Calculated properties

According to binary-encounter-Bethe (BEB) theory on Hartree-Fock orbitals with an ωB97M-V threshold, gaseous MgCl(NHtBu) (name: (tert-butylamido)chloromagnesium) (remark: this method missed its lab check) has a maximum total electron-impact ionization cross section of 18.5 Å².

According to binary-encounter-Bethe (BEB) theory on G0W0 levels//ωB97X-D3(BJ), gaseous Zn(CH2SiMe3)Cl (name: chloro(trimethylsilylmethyl)zinc) (remark: this method missed its lab check) has a maximum total electron-impact ionization cross section of 22.1 Å².

At the binary-encounter-Bethe (BEB) theory on G0W0 levels//ωB97X-D3(BJ) level, gaseous GaCp (name: (cyclopentadienyl)gallium) (remark: this method missed its lab check) shows a maximum total electron-impact ionization cross section of 15.5 Å².

At the binary-encounter-Bethe (BEB) theory on G0W0 levels//ωB97X-D3(BJ) level, gaseous C2F6 (name: hexafluoroethane) (remark: this method missed its lab check) shows a maximum total electron-impact ionization cross section of 9.59 Å².

At the binary-encounter-Bethe (BEB) theory on G0W0 levels//ωB97X-D3(BJ) level, gaseous La(OH)(OiPr)2 (name: hydroxodiisopropoxolanthanum) (remark: not checked against measurements) shows a maximum total electron-impact ionization cross section of 30.1 Å² and a position of the maximum in the electron ionisation cross-section of 76 eV.

At the binary-encounter-Bethe (BEB) theory on G0W0 levels//ωB97X-D3(BJ) level, gaseous InBr2 (name: indium dibromide) (remark: this method missed its lab check) shows a maximum total electron-impact ionization cross section of 13.0 Å².

According to binary-encounter-Bethe (BEB) theory on G0W0 levels//ωB97X-D3(BJ), gaseous Mo(CO)5(py) (name: pentacarbonyl(pyridine)molybdenum) (remark: not checked against measurements) has a maximum total electron-impact ionization cross section of 35.0 Å² and a position of the maximum in the electron ionisation cross-section of 81 eV.

At the binary-encounter-Bethe (BEB) theory on Hartree-Fock orbitals with an ωB97M-V threshold level, gaseous BHCl (name: chlorohydridoboron) (remark: this method missed its lab check) shows a maximum total electron-impact ionization cross section of 5.52 Å².